When orthorhombic Sc2Cr4Ge5 (Ibam) is calculated with r²SCAN, the average net Bader charge per Sc atom is 1.49 e, the average net Bader charge per Cr atom is 0.60 e and the average net Bader charge per Ge atom is -1.08 e.

When orthorhombic TiCuZn6 (Amm2) is calculated with r²SCAN, the average net Bader charge per Ti atom is 1.23 e, the average net Bader charge per Cu atom is -0.14 e and the average net Bader charge per Zn atom is -0.18 e.

When tetragonal Li2BeCl4 (I-42m) is calculated with r²SCAN, the average net Bader charge per Li atom is 0.90 e, the average net Bader charge per Be atom is 1.72 e and the average net Bader charge per Cl atom is -0.88 e.

When cubic Ag3Zn4F12 (Im-3) is calculated with r²SCAN, the average net Bader charge per Ag atom is 0.97 e, the average net Bader charge per Zn atom is 1.53 e and the average net Bader charge per F atom is -0.75 e.

When tetragonal ZrTiAs (I4/mmm) is calculated with r²SCAN, the average net Bader charge per Zr atom is 1.24 e, the average net Bader charge per Ti atom is 0.71 e and the average net Bader charge per As atom is -1.95 e.

We ran r2SCAN+rVV10 on hexagonal NaTi3Bi5 (P6/mmm) and found that its average net Bader charge per Na atom is 0.87 e, its average net Bader charge per Ti atom is 0.91 e and its average net Bader charge per Bi atom is -0.72 e.

We ran r2SCAN+rVV10 on orthorhombic K3LiTe2 (Ibam) and found that its average net Bader charge per K atom is 0.77 e, its average net Bader charge per Li atom is 0.88 e and its average net Bader charge per Te atom is -1.60 e.

When orthorhombic CaAg2Al5 (Immm) is calculated with r²SCAN, the average net Bader charge per Ca atom is 1.41 e, the average net Bader charge per Ag atom is -2.35 e and the average net Bader charge per Al atom is 0.66 e.

When orthorhombic Fr2Li2HfPo4 (C222) is calculated with r2SCAN+rVV10, the average net Bader charge per Fr atom is 0.77 e, the average net Bader charge per Li atom is 0.87 e, the average net Bader charge per Hf atom is 1.60 e and the average net Bader charge per Po atom is -1.22 e.

When Ca2CuGa3 (Cm) is calculated with r²SCAN, the average net Bader charge per Ca atom is 1.35 e, the average net Bader charge per Cu atom is -0.69 e and the average net Bader charge per Ga atom is -0.67 e.

We ran r2SCAN+rVV10 on triclinic C16H12O5 (P-1) and found that its average net Bader charge per C atom is 0.28 e, its average net Bader charge per H atom is 0.12 e and its average net Bader charge per O atom is -1.18 e.

When orthorhombic ScAgGa6 (Cmmm) is calculated with r²SCAN, the average net Bader charge per Sc atom is 1.44 e, the average net Bader charge per Ag atom is -0.43 e and the average net Bader charge per Ga atom is -0.17 e.

When hexagonal Na2Nb2(P2O7)3 (P6_3/m) is calculated with r²SCAN, the average net Bader charge per Na atom is 0.90 e, the average net Bader charge per Nb atom is 3.04 e, the average net Bader charge per P atom is 3.89 e and the average net Bader charge per O atom is -1.49 e.

We ran r²SCAN on monoclinic Ti4Pd3Al2 (C2/m) and found that its average net Bader charge per Ti atom is 1.06 e, its average net Bader charge per Pd atom is -1.76 e and its average net Bader charge per Al atom is 0.51 e.

We ran r²SCAN on orthorhombic K3Gd(BO3)2 (Pnnm) and found that its average net Bader charge per K atom is 0.85 e, its average net Bader charge per Gd atom is 2.21 e, its average net Bader charge per B atom is 2.39 e and its average net Bader charge per O atom is -1.59 e.

We ran r2SCAN+rVV10 on monoclinic Rb3CeP2Se8 (P2_1/c) and found that its average net Bader charge per Rb atom is 0.82 e, its average net Bader charge per Ce atom is 1.82 e, its average net Bader charge per P atom is 0.53 e and its average net Bader charge per Se atom is -0.67 e.